Computed values

Q: What does LDA give for CuPb2As3 in Cc (+3% biaxial strain in the (010) plane)?
A: The average DOS within approximately ±0.4 eV of the Fermi level is 0.299 states/eV per atom and the ⟨σ∥⟩ (tension positive) is 2.468 GPa.